Simulation summary

Calculations on Au$_5$MnNi$_6$ [Pmm2] with MACE-MPA-0 (machine-learned potential) yield a volume of 14.3 Å³/atom.
With MACE-MPA-0 (machine-learned potential), we obtain for As$_5$Ga$_2$In$_3$ [C2] a volume of 27.3 Å³/atom.